Computed values

Formula  Space group  Functional  RPA bulk modulus [GPa]  expt.
α-Al2O3  R-3c  the RPA on the bulk modulus (on r²SCAN's orbitals)  258  bulk modulus 250 GPa (ceramic, 293 K, 99.8% Al2O3, 0.2% MgO, 96% dense)
wurtzite GaN  P63mc  the RPA on the bulk modulus (on r²SCAN's orbitals)  196  bulk modulus 204 GPa (wurtzite)